DFT results

Fe$_{4}$Ni$_{4}$PdS$_{8}$ (F$\bar{4}$3m, no. 216) / DFT-r2SCAN / Ni 3d partial density of states at the Fermi level per eV per Ni atom: 0.47 / Fe 3d partial density of states at the Fermi level per eV per Fe atom: 0.52 / Pd 4d partial density of states at the Fermi level per eV per Pd atom: 0.39 / S 3p partial density of states at the Fermi level per eV per S atom: 0.18